DFT results

Crystal & Symmetry & System & Functional & Remark & Result & experiment \\
\hline
ZrSnO4 & I-4m2 & (100) surface, 7.9 Å film & HISS+SOC & - & CBM depth below vacuum 3.35 eV & - \\
Cs2GeBr6 (110) & Fm-3m, no. 225 & slab thickness = 15.1 Å & HSE06 & - & calculated energy band gap 2.23 eV & - \\
21R-SiC & R3m, no. 160 & - & PBEsol+D3(BJ) & - & formation energy -0.32 eV per atom & SiC (β, F-43m): formation enthalpy = -65.27 kJ/mol (298.15 K) \\
MgZn2O3 (10-10) & P-3m1, no. 164 & slab thickness = 5.2 Å & PBEsol & - & specific surface energy 2.24 J m⁻² & - \\
HfNbMn2 & P4/mmm & W substituting for Nb, 1 in 8 & r²SCAN & - & substitutional energy 0.13 eV & - \\
NbIr & P4/mmm & (101) surface, 11.4 Å film & SevenNet-l3i5 (machine-learned potential) & doubtful: the cells may differ in a second way, such as a distortion that only some of them made, so their differences needn't come from the stated change & specific surface energy 1.54 J m⁻² & - \\
BeZnS2 & - & (010) thin film, t_film ≈ 12 Å, surface ∥ parent {10-10}_hex, Se replacing the outermost S & MS-PBEl & - & CBM depth below vacuum 2.60 eV & - \\
In2GaP2Sb & Cm, no. 8 & point defect Zn_In (next to 3 P and 1 Sb), 1/12 substitution & PBEsol+D3 & doubtful: it includes the strain energy of another functional's geometry & substitutional energy 0.01 eV & - \\
HfNi3Zn2 & P-3m1, no. 164 & - & r²SCAN & - & formation energy -0.33 eV per atom & - \\
PdTe5 & P2/m, no. 10 & - & r²SCAN & - & shortest interatomic contact 2.712 Å & - \\
Y6Al2O & Fm-3m, no. 225 & - & TM & doubtful: it includes the strain energy of another functional's geometry & formation energy -0.85 eV per atom & - \\
GaBiO4 & Cmmm, no. 65 & point defect Cl_O (next to 1 Bi and 2 Ga), 1/16 substitution & r²SCAN & doubtful: two programs disagree under PBEsol & substitutional energy 1.37 eV & - \\
Sc5SbTe4 (001) & I4/m, no. 87 & slab thickness = 8.7 Å & LDA & - & calculated energy band gap 0.00 eV & - \\
SrPd2GaSi & P4/nmm & neutral Si vacancy, 40-atom cell & HSE06 & - & density of electronic states g(E) within roughly 0.4 eV on either side of the Fermi level 0.427 states/eV per atom & - \\
Ni5Cu6 (001) & C2/m, no. 12 & slab thickness = 10.7 Å & PBEsol & - & density of electronic states g(E) within roughly 0.2 eV on either side of the Fermi level 1.236 states/eV per atom & - \\
FeIrCo4 & Pmmm & - & LDA & not the ground state & calculated energy band gap 0.00 eV & - \\
CdZn2Se3 & I-4m2, no. 119 & point defect Al_Cd, 1/5 substitution & PBEsol & - & calculated largest eigenvalue gap in the neighborhood of the Fermi level 0.934 eV; calculated gap between the highest occupied and lowest unoccupied levels 0.000 eV & - \\
CsRb2BiF6 & R3, no. 146 & neutral point defect V_F (site 2 of 2), calculated in a cell of 40 atoms & HSE06 & - & calculated largest eigenvalue gap in the neighborhood of the Fermi level 3.250 eV; calculated gap between the highest occupied and lowest unoccupied levels 1.701 eV; total magnetization of the cell 1 Bohr magnetons; largest single-site spin moment (m_max) 0.172 Bohr magnetons & - \\
LiZrRhSn & F-43m & neutral Sn vacancy, 32-atom cell & r²SCAN & - & calculated largest eigenvalue gap in the neighborhood of the Fermi level 0.780 eV; calculated gap between the highest occupied and lowest unoccupied levels 0.000 eV & - \\
SrAu2SiSe4 & I222, no. 23 & point defect Sb_Se, with 25% antimony & mBJ & - & calculated gap between the highest occupied and lowest unoccupied levels 0.000 eV & - \\
Sr2GaSbP (010) & P2_1/m, no. 11 & slab thickness = 8.8 Å & r2SCAN+SOC & - & VBM depth below vacuum 4.02 eV & - \\
Ag2ZnAsS4 & I-4, no. 82 & neutral point defect V_Zn, calculated in a cell of 32 atoms & HSE12s & - & density of electronic states g(E) within roughly 0.4 eV on either side of the Fermi level 0.270 states/eV per atom & - \\
HfGeO4 (100) & P-42_1m, no. 113 & slab thickness = 9.2 Å & HISS & - & calculated minimum vertical band gap 5.854 eV & - \\
Zr4Sn2CN & P-3m1, no. 164 & - & PBEsol & - & formation energy -1.09 eV per atom & - \\
CuAg3Ge2S6 & P1, no. 1 & - & r²SCAN & - & average volume per atom 21.1 Å3/atom & - \\
Pd2Ge & I4/mmm, no. 139 & - & r²SCAN & - & density of electronic states g(E) within roughly 0.4 eV on either side of the Fermi level 0.347 states/eV per atom & - \\
CaPt2Ga2 & I4/mmm, no. 139 & - & PBEsol & - & B_0 110 GPa & - \\
AgAu3Cu2Sn2 & Pm, no. 6 & neutral point defect V_Sn (8-fold site), 32-atom supercell, referenced to the pure elements & HSE06 & doubtful: it includes the strain energy of another functional's geometry & E_form 0.69 eV & - \\
YTiSi2O7 & C2, no. 5 & - & HSE06 & doubtful & calculated largest eigenvalue gap in the neighborhood of the Fermi level 3.270 eV & - \\
Na2InRhO4 & P2/m & Ca substituting for Na (site 1 of 2), 1 in 8 & PBEsol+DMFT & - & largest lasting magnetic moment of any d shell in the paramagnetic regime 0.893 Bohr magnetons; largest instantaneous d-shell magnetic moment 1.176 Bohr magnetons & - \\
La2YScO6 & P2_1/c, no. 14 & - & HSE06 & doubtful: it includes the strain energy of another functional's geometry & enthalpy of mixing ΔH_mix from the Pnma end members LaScO3 and LaYO3 11.43 meV atom⁻¹ & - \\
Ag2S3 & Fdd2 & (100) surface, 12.0 Å film & r2SCAN+D3(BJ)-ATM & - & CBM depth below vacuum 4.40 eV & - \\